Calculations on ordered Sr0.5Ca0.5AlSiN3 [P1, no. 1] with HSE yield a computed band gap of 4.6 eV.
Calculations on SrPd5 [P6/mmm, no. 191] with DFT-LDA yield a mass density of 9.80 g/cm^3, an energy above the convex hull of competing phases of -3 meV per atom and a DOS(EF) of 0.84 per eV per atom. Experimentally, it has a density of 9.266 g/cm³ (Cu5Ca type).